HISS predicts that Be_Si in beta-SiC (net spin 2 μB at charge 0 and 1 μB at charge -1) (remark: the spin is unsure; such values missed their lab check) has a vertical luminescence energy for conduction-band electron capture, initial defect charge 0 of 1.31 eV, a vertical defect-to-conduction-band transition energy, initial charge -1 of 2.61 eV, a vertical emission energy for radiative hole capture at charge state -1 of 0.14 eV and a vertical excitation energy from the VBM to the defect level, initial charge state 0 of 1.44 eV.
HSE gives the Ga_Mg–Va_Mg center in rock-salt MgO (in its lowest form at each charge) (remark: the supercell may bias an open shell's anisotropy; not checked against measurements) a biaxial strain coefficient of the defect formation energy ((001) plane, tensile positive), lowest value over all orientations, charge state +1, Fermi energy at the valence-band edge of -38 meV/%, a biaxial strain coefficient of the defect formation energy ((001) plane, tensile positive), highest value over all orientations, charge state +1, Fermi energy at the valence-band edge of 0 meV/%, a rate of change of the formation energy with uniaxial-stress tensile strain along [110], q = +1, Fermi energy at the valence band edge, lowest value over orientations of -24 meV/% and a max. dE_f/dε over orientations (uniaxial stress ∥ [110], tensile ε > 0, q = +1, E_F = E_VBM) of 0 meV/%.
r²SCAN predicts that an O atom (bonded to 4 In; 3.04 Å from the defect) at an O vacancy (charge 0; the missing O was bonded to 2 In and 1 Ga; nearest metals Ga at 1.6 Å, In at 1.9 Å, In at 2.6 Å, Ga at 3.1 Å and In at 3.6 Å) in amorphous In-Ga-O with In:Ga = 2:1 (remark: such values missed their lab check; a learned potential made the glass) has an electric quadrupole coupling constant C_Q of the O-17 nucleus of 2.17 MHz and an asymmetry parameter η of the electric field gradient tensor of 0.83.
r²SCAN ΔSCF on HSE06 geometries gives a Si atom (bonded to 3 O at 1.61 to 1.65 Å and 1 Si at 2.43 Å; 1.3 Å from the defect's centre; 5.3 Å into the amorphous SiO2 from the other interface) at an O vacancy (charge 0; 5.2 Å into the amorphous SiO2 from the interface) in a stack of SiO2 on Si3N4 (remark: atoms' shifts narrowly missed their lab check; one small model of the interface; the frozen core made Si's shifts 12% too large in test molecules) a Si 2p core-level shift relative to the same atom in the defect-free structure of -0.62 eV.
optB86b-vdW on r²SCAN geometries predicts that Ir migration by the vacancy mechanism in RuTi (Pm-3m) (on Ru's site, paired with a vacancy of Ru) (remark: the same calculation in r2SCAN missed its lab check; an upper bound) has an E_a for diffusion at constant c_v of 4.31 eV.
r²SCAN+rVV10 gives the band of the rock of CH3 bonded to Si (the highest in wavenumber of 3 such; 3 modes per cell) at the reacting site before the step O-SiMe3* + BCl3 → O-BCl2* + SiMe3Cl (earlier: SiMe3(NMe2) binds at O-H and loses NMe2 as HNMe2) on α-cristobalite SiO2(101) with 4.9 single silanols per nm² (1.6 nm² cell) a weight of the assigned motion in the band of 68 %.
PBEsol ΔSCF on r²SCAN geometries predicts that the Si_Ga–Hᵢ center in 3C-GaP (charge 0, atom: Si with 1 H at 1.54 Å and 4 P at 2.28 to 2.61 Å, part of the defect) (remark: such values missed their lab check; one k-point can split like atoms by about 0.3 eV; the frozen core may make Si's shifts 10 to 20% too large) has a ΔE_B(Si 2p) relative to Si_Ga (q = +1) of -0.81 eV.
LDA on r²SCAN+rVV10 geometries predicts that a freestanding anatase-phase (I41/amd) TiO₂ nanosheet with (110) faces and 12 cation layers (with 3 H2O taken up on each face per 25 Å² cell) (remark: not checked against measurements; some molecules are loosely bound and turn easily; sensitive to the arrangement of H) has an absolute value of the vacuum-level discontinuity across the film of 0.06 eV.